compound & symmetry & case & functional & remark & result \\
\hline
0.25 ML O(hcp)/Ru(0001)-(2×2) & - & C atom (bonded to 3 H and Al) of intact adsorbed AlMe3, adsorbate coverage of 0.99 per nm² & RPBE ΔSCF on r2SCAN+rVV10 geometries & not checked against measurements; partly dissociated, with a bond stretched by over 18%; at best metastable, as a reacted form is lower & C 1s binding energy shift relative to C bonded to 3 H and Al in gas-phase trimethylaluminum, with the work function of the adsorbate-free surface added -0.96 eV \\
clean m-HfO2(-111) & - & surface Hf atom (bonded to 6 O, and to N of the adsorbate; 1.1 Å below the adsorbate-free surface's top heavy atom) beside intact adsorbed NH3, adsorbate coverage of 0.76 per nm² & HSE06 ΔSCF on r2SCAN+rVV10 geometries & its lab check passed, but had no case like this; its calibration, in a metal, may not carry over; less sure for a transition metal in a compound & Hf 4f7/2 core-electron binding energy (CEBE) from the adsorbate-free substrate's vacuum level on a scale anchored to one measured line 21.80 eV \\
4H-carborundum & P6_3mc, No. 186 & carbon divacancy (VC–VC), C_k–C_k site pair, M(q = -1) = 1 μ_B, M(q = -2) = 0 μ_B & HSE & such values missed their lab check & energy released on relaxing charge state -1 from the equilibrium geometry of charge state -2 to its own 0.45 eV; Huang–Rhys factor on the q = -1 potential energy surface, starting from the q = -2 structure 14; energy of the effective phonon mode at charge -1, 1D configuration coordinate for the -1/-2 transition 26 meV; energy released on relaxing charge state -2 from the equilibrium geometry of charge state -1 to its own 0.40 eV; Huang–Rhys factor on the q = -2 potential energy surface, starting from the q = -1 structure 9.8; energy of the effective phonon mode at charge -2, 1D configuration coordinate for the -1/-2 transition 34 meV \\
gaseous TaCl3(NMe2) & - & name: trichloro(dimethylamido)tantalum & ωB97X-D3(BJ) & - & most positive spin population of an individual chlorine atom from Hirshfeld analysis 0.06; Hirshfeld spin density on the NMe2 ligand 0.04 \\
amorphous InGaZnO4 cooled from the melt at 270 K/ps & - & O atom (bonded to 2 Ga and 1 Zn; 3.60 Å from the defect) at interstitial H (charge +1; as a hydroxyl; nearest metals In at 2.5 Å, Zn at 2.5 Å, Zn at 2.7 Å, Zn at 2.7 Å and In at 2.7 Å) & LAK on r2SCAN geometries & such values missed their lab check; a learned potential made the glass; the sign means little, as η is near 1 & nuclear quadrupole coupling constant C_Q of ¹⁷O 3.91 MHz \\
HF2⁻-induced rupture of the Si–Si bond in the model SiGe cluster SiH(GeH3)(SiH3)-SiH3 in water & - & 3 additional explicit water molecules, 1 M etchant, associative mechanism & ωB97M-V/SMD//B3LYP-D4 & this method missed its lab check & complexation free energy at 25 °C (reactant complex minus separated reactants) 30.9 kJ/mol; G_rel of the 1st TS (forming Si–F bond, 25 °C, zero at separated reactants) 62.6 kJ/mol; G(adduct intermediate) − G(separated reactants) at 25 °C 57.2 kJ/mol; second transition-state free energy at 25 °C for silicon–silicon bond cleavage with 2 hydrogen transfers, referenced to infinitely separated reactants 121.2 kJ/mol; ΔG_PC relative to isolated reactants (T = 25 °C) -52.4 kJ/mol \\
amorphous Si3N4 surface with 4.3 NH2 nm⁻² and 4.3 NH nm⁻² & - & reaction [CO2]H* + RuO4 → [CO2]ORuO2(OH)* at a full inhibitor layer of HCOOH (bound by HCOOH + NH2* → CHO2* + NH3; 4.3 per nm²), 10 Pa gas pressure, 1.16 nm² cell & transition-state theory on rev-vdW-DF2//r2SCAN+rVV10 & not checked against measurements; its edge-sharing tetrahedra may be unusually reactive; one patch of a glass that a learned potential made; the slab has a lower form; with estimated vibrations & Arrhenius activation energy of the reaction from the adsorbed state at 250 °C 0.65 eV; base-10 logarithm of the unimolecular rate constant from the adsorbed state in s⁻¹ at 250 °C 4.9; log10 of the back-reaction rate constant in s⁻¹ at 250 °C -7.1; log10 γ (γ = reaction probability per collision) at 250 °C -7.3 \\
bare Co(0001) & - & tricarbonyl(trimethylenemethane)ruthenium adsorbed on a full inhibitor layer of bis(dimethylamino)dimethylsilane (bound by SiMe2(NMe2)2 → SiC6H17N2* + ½ H2; 0.7 per nm²), 1.47 nm² cell & transition-state theory on optB88-vdW//r2SCAN+rVV10 & not checked against measurements; with estimated vibrations & k_B T² d ln k_des/dT for molecular desorption at 250 °C 2.02 eV; lg(k_des/s⁻¹), molecular desorption, T = 150 °C -5.9; lg(k_des/s⁻¹), molecular desorption, T = 250 °C -1.3; lg(k_des/s⁻¹), molecular desorption, T = 350 °C 1.8 \\